Calculations on an In atom (bonded to 6 O; 3.49 Å from the defect) at an O vacancy holding two H (charge 0; as two H on metals; the missing O was bonded to 4 In; nearest metals In at 2.1 Å, In at 2.2 Å, In at 2.6 Å, In at 2.6 Å and In at 3.5 Å) in amorphous In-Ga oxide (In:Ga = 2:1) with r2SCAN meta-GGA (remark: not checked against measurements; a learned potential made the glass; with the core hole its sign may differ) yield an initial-state indium 1s core-electron binding energy minus its mean value in the film without defects of -0.35 eV and an initial-state In 1s core-level shift (CLS) from the same atom's binding energy in the pristine structure of -0.08 eV.

Calculations on the antipolar Pbca phase of HfO2 with Sc and Nb substituted on 3.12% and 3.12% of the cation sites, respectively (fully relaxed Hf30ScNbO64 supercell, one special quasi-random structure) with r2SCAN+rVV10 (remark: not checked against measurements) yield a total energy difference with respect to the polar Pca2_1 polymorph of -19.3 meV per formula unit.